First-principles data

ordered Cd0.125Zn0.875O (space group Cm) by DFT-HSE06 → formation energy -1.46 eV atom⁻¹
Ti5N4 (space group P-3m1) by DFT-r2SCAN → ρ_calc 5.23 g/cm^3, energy relative to competing phases 34 meV atom⁻¹, cohesive energy (E_coh) 6.52 eV atom⁻¹, DOS(E_F) 0.42 per eV per atom